DFT results

| Crystal | Space group | Case | Functional | Remark | Result |
|---|---|---|---|---|---|
| hafnium zirconium titanium nitride (HfZr2TiN4) | C2 | - | GGA-PBE | - | DOS near EF (about ±0.4 eV) 0.322 states/eV per atom; E_rel (reference: Pmm2 ordering, 62% unlike pairs) -7.235 meV per atom |
| tantalum vanadium oxide (Ta3VO8) | P2/m | +2% biaxial strain in the (001) plane, other dimensions held | r²SCAN | - | DOS near EF (about ±0.4 eV) 0.351 states/eV per atom; spin polarisation of the electronic states near the Fermi level 47.30 %; largest on-site spin moment 2.433 μB; ⟨σ∥⟩ (tension positive) 7.403 GPa |
| Au2O3I | R-3m | at 12 GPa | LDA | - | DOS near EF (about ±0.4 eV) 0.665 states/eV per atom |
| hafnium tantalum niobium carbide (HfTa2Nb2C5) | P1 | P1 order | AM05 | - | DOS near EF (about ±0.4 eV) 0.307 states/eV per atom |
| hafnium niobium titanium oxide (HfNb2TiO8) | Pm | -1.2% uniaxial strain along [100] | GGA-PBEsol | - | DOS near EF (about ±0.4 eV) 0.459 states/eV per atom; strain energy 0.714 meV per atom; applied uniaxial stress (σ > 0 for tension) -1.427 GPa |
| hafnium vanadium oxide (HfVO4) | I4_1md | - | GGA-PBEsol | doubtful: the average over energy may be far from the value at the Fermi level itself, and can even change the other way | DOS near EF (about ±0.4 eV) 0.357 states/eV per atom |
| hafnium vanadium zirconium sulfide (HfVZr2S8) | C2/m | - | GGA-PBE | - | DOS near EF (about ±0.4 eV) 0.307 states/eV per atom; spin polarisation of the electronic states near the Fermi level 77.94 %; largest on-site spin moment 1.006 μB |
| CdTe (cadmium telluride) | I4/mmm | - | LDA | doubtful | DOS near EF (about ±0.4 eV) 0.356 states/eV per atom |